DFT results

According to RPBE on r2SCAN+rVV10 geometries, one Ir atom on free-standing pristine hexagonal bilayer SiO2 (remark: the same calculation in r2SCAN+rVV10 missed its lab check) has a −ΔE_ads at the most stable site, relative to the free atom of 0.60 eV.
At the r2SCAN+rVV10 level, the etch step (*Si)SiH(OH)2 + HCl(g) → *SiH + SiHCl(OH)2(g) (HCl breaking the last Si-Si back bond) on (111) surface of silicon with every outermost atom terminated by a single hydrogen atom (periodic slab with a lateral area of 1.15 nm²) (remark: its k-points omit Γ, so the gap may be too wide) shows a vacuum-referenced energy of the slab's lowest unoccupied state after reaction and desorption of any volatile product of -3.62 eV.
According to LC-ωPBE-D3(BJ)/SMD//B3LYP-D4, the aqueous GeF3-OSiH3 + HF reaction (Ge–O cleavage, SiGe oxide cluster model) (plus 3 explicit H2O, etchant conc. 1 M, proceeding associatively on a path other than the lowest found) (remark: this method missed its lab check; rough, as a constrained structure stands in for a saddle) has an activation free energy at 25 °C (largest rise from the reactants or any earlier minimum) of 41.5 kJ/mol.
According to r2SCAN+rVV10, the reaction In (adatom) + Ga (top layer) → In (top layer) + Ga (adatom) (incorporation of an adatom) on adsorbate-free GaAs(110) (1.35 nm² slab cell) has an average In adatom–substrate bond length of 3.02 Å and a mean In-host bond distance (In in the surface layer) of 2.59 Å.
At the ωB97M-V//ωB97X-D3(BJ) level, the dissociation of SiF2(OH)2 into SiF(OH)2 and F in the gas phase (remark: not checked against measurements) shows a bond dissociation energy (BDE) at 0 K of 7.06 eV.
At the r2SCAN+rVV10//rev-vdW-DF2 level, CH2* dissociation to CH* + H* on the NiAl(110) surface exposing both Al and Ni (remark: the same calculation in rev-vdW-DF2 missed its lab check) shows an energy barrier for the surface reaction from the adsorbed initial state of 0.27 eV.
At the r2SCAN+rVV10 level, a short-circuited Pt(111)/wurtzite Al0.67Sc0.33N(0001)/Pt(111) capacitor (8 cation planes thick, ordered alloy with zigzag chains of the rarer cation, fcc Pt strained to fit the film, abrupt single-domain model, with 1/3 N removed and 1/3 O added for each outermost cation at its top interface, polarized toward the top interface) (remark: not checked against measurements) shows an out-of-plane electric field in the film (negative when opposite to the polarization) of -1.9 MV/cm.
According to scalar-relativistic r2SCAN, a single gas-phase pair of neutral B and N atoms (interaction energy as a fraction of the bare internuclear repulsion, lowest state identified) (remark: not checked against measurements) has a φ(r = 0.6 Å) of 0.0788, a φ(r = 0.7 Å) of 0.0488, a φ(r = 0.8 Å) of 0.0261, a φ(r = 0.9 Å) of 0.0102, a φ(r = 1 Å) of -0.000455 and a φ(r = 1.1 Å) of -0.00687.
At the B2GP-PLYP-D3(BJ)//ωB97X-D3(BJ) level, gaseous MoOCl(NH2) (name: amidochlorooxomolybdenum) (remark: not checked against measurements; a ground state's spin is unsure) shows an IP_ad of 7.90 eV, an E(neutral) − E(anion) with both at the neutral equilibrium geometry of 1.23 eV and an EA_ad of 1.51 eV.
According to r2SCAN+rVV10, atomic F adsorbed on bare Cu(100) (coverage 0.99 per nm²) (remark: this method missed its lab check) has an energy of adsorption, negative when adsorption is favorable of -4.21 eV and a ΔE_ads relative to ½ F2(g) of -3.34 eV.
At the ωB97M-V without VV10//ωB97X-D3(BJ) level, gaseous MnI3 (name: manganese triiodide) (remark: spin-contaminated) shows a μ_tot of 2.15 D.
According to r2SCAN ΔSCF on r2SCAN+rVV10 geometries, a C atom (in CH3O; bonded to 3 H and O) of reacted MeOH (split into CH3O (on Mo) and H (on Mo)) on clean (110) surface of molybdenum (areal coverage of 0.89 per square nanometer) (remark: other products may be lower) has a binding energy of the C 1s photoemission line (zero at the Fermi level, calibrated using one measured line) of 286.30 eV.
According to r2SCAN+rVV10, tetragonal (P42/nmc) Hf0.5Zr0.5O2 with Mg on 3.12% of the cation sites and compensating vacancies on 1.56% of the O sites (clamped to the polar phase's (001) plane at +1% biaxial strain, in its own lowest orientation, one quasi-random Zr16Hf15MgO63 cell) (remark: not checked against measurements; the tetragonal cell is distorted, and is tetragonal only on average) has a shortest cell edge in the pseudocubic setting of 5.049 Å, an intermediate pseudocubic lattice constant of 5.088 Å and a longest edge of the pseudocubic cell of 5.294 Å.
According to LAK + Landauer transport, the FCC Cu(111)–HCP Ru(0001) contact (3 small configurations sampled and the lowest in energy kept, lower crystal first, 2D unit cells matched 13:12, largest strain 1.4%, 16° between the crystals' close-packed rows, about 25% of each interface plane's atoms randomly swapped with the other's) (remark: the same calculation in r2SCAN missed its lab check on sharp joins of pure metals; the mixing is imposed, and needn't be stable) has a specific resistance (resistance × area) of 0.813 fΩ m², an average probability that an electron coming from the lower Cu is reflected of 42.0 %, a mean electron reflectivity seen from the upper Ru of 62.8 % and a G/A (Landauer) of 0.6451 ×10¹⁵ S/m².
At the PBE0-D3(BJ) on r2SCAN+rVV10 geometries level, the reaction Si-H + HF → Si-F + H2 of one molecule with one Si-H bond in hydrogenated a-SiCN containing 21 atom % H (Si46N32C26H28 supercell) (at one 1.47 Å Si–H bond selected for a low transition-state energy, attacked Si coordinated by 1 H, 2 N and 1 C, leaving H by 1 Si) (remark: barely checked against measurements; the glass is a bond-switching model; other bonds change too; this glass's gap and easiest reactions may be those of defects; probably about 0.2 eV too low, to judge by coupled cluster on molecules; the highest of 3 saddles; the H passes by way of another atom; a higher saddle may lie on the way) shows a transition-state energy relative to the gas-phase molecule and pristine glass of 0.62 eV and a barrier to reaction from the molecule's energetically most favourable state beside the bond of 0.71 eV.
According to transition-state theory on optB88-vdW//r2SCAN+rVV10 (no better than guessing on published processes), the initial uptake of methylsilane with no inhibitor on bare Si(100), with buckled dimers (p(2×2)) versus methylated amorphous SiO2 (a model of SiOCH), with 2.8 Si-CH3 and 1.4 OH per nm² (precursor partial pressure 10 Pa) (remark: r2SCAN+rVV10 missed its lab check on sticking probabilities; first steps on ideal surfaces, not a film's selectivity; one patch of a glass that a learned potential made; the slab may have a lower form; this approach missed its lab check on selectivity; uptake on bare Si may be too low) has a log10 of the uptake-rate selectivity for bare Si over SiOCH at 400 °C of 9.7 and a log10 of the uptake-rate selectivity for bare Si over SiOCH at 500 °C of 8.3.
At the rev-vdW-DF2 level, an ordered monolayer of the carboxylic acid C12H24O2 (R-COOH → RCOO* + H*, R = undecyl, H* on a surface anion) on clean monoclinic WO3(001) (3.69 molecules/nm², 2 per cell) (remark: this kind of calculation missed its lab check; such tilts were far too large; protons moved, so the layer isn't quite the equation's product) shows a mean tilt angle θ of the tails relative to the surface normal of 49 deg.
According to B2GP-PLYP-D3(BJ)//ωB97X-D3(BJ), gaseous Mn(MeCp)(CO)3 (name: tricarbonyl(methylcyclopentadienyl)manganese) (remark: not checked against measurements; the double hybrid and the other functionals disagree) has a vertical ionization energy of 8.64 eV.
According to r2SCAN-D4/SMD//B3LYP-D4 with no outer waters, the ligand-exchange equilibrium [Mn(H2O)6]²⁺ + C2H7NO ⇌ [Mn(C2H7NO)(H2O)4]²⁺ + 2 H2O in water (ligand, in any protonation state: ethanolamine) (remark: the same calculation in ωB97M-V/SMD missed its lab check; the method's mean absolute error on like measurements is 8.8 log units) has a log stability constant (log₁₀ K) at 25 °C of 4.3.
At the scalar-relativistic r2SCAN level, a single gas-phase pair of neutral Nb and Os atoms (lowest state found, head-on (180° c.m. scattering), c.m. energies) (remark: not checked against measurements; lacks spin-orbit coupling, which matters here) shows a turning-point distance for a collision energy of 1 eV of 1.640 Å, a turning-point distance for a collision energy of 3 eV of 1.600 Å, a turning-point distance for a collision energy of 10 eV of 1.506 Å, a turning-point distance for a collision energy of 30 eV of 1.361 Å and a turning-point distance for a collision energy of 100 eV of 1.153 Å.
According to ωB97M-V//ωB97X-D3(BJ), H⁻ formation from gaseous CH2SiH3 by electron-induced ion-pair dissociation, leaving SiH2CH2⁺ (parent molecule: silylmethyl radical) (remark: not checked against measurements) has a 0 K thermochemical threshold energy of 10.22 eV.
At the ωB97X-D3(BJ) level, the gas-phase protolysis IrCp(CO)2 + CH3OH → Ir(CH3O)(CO)2 + CpH shows a new Ir–O bond length in the first product of 1.88 Å, a Mayer bond index for the Ir-O bond formed in the first product of 0.92, a Hirshfeld partial charge on the Ir atom of the first product of 0.15 e, a r(H–C) for the bond formed in the second product of 1.11 Å and a Mayer bond order of the new H-C bond in the second product of 0.92.
According to CCSD(T)//PBE0-D3(BJ), the gas-phase reaction [AlH2(OMe)]2 → 2 AlH2(OMe) (remark: not checked against measurements) has a dissociation enthalpy (T = 298 K) of 248.6 kJ/mol.
At the HSE06 level, a defect pair of a substitutional nitrogen impurity at the oxygen site and a substitutional nitrogen impurity at the oxygen site (N_O–N_O) in monoclinic HfO2 (space group P21/c) (charge +3, spin 1/2, on the O site with 3 Hf at a mean 2.08 Å and the O site with 3 Hf at a mean 2.08 Å, about C1 symmetry, nucleus: O with 4 Hf at 2.14 to 2.24 Å, 2.6 Å from the atom with the most spin) shows a ¹⁷O Fermi contact term of -2.84 MHz, a ¹⁷O dipolar hyperfine coupling T (A∥ = a_iso + 2T) of -1.43 MHz, an electric quadrupole interaction constant eQV_zz/h of O-17 of -0.93 MHz, a quadrupolar asymmetry parameter ηQ of 0.11, a spin density integrated over the atom's Voronoi cell of 0.010 electrons and an integrated p spin density inside the atomic PAW sphere of 0.005 electrons.